DFT results

Ag2AlBSe4 (space group I-4) / HSE06 (remark: doubtful: it includes the strain energy of another functional's geometry) / energy of mixing from AgAlSe2 and AgBSe2 in the I-42d structure 7.017 meV/atom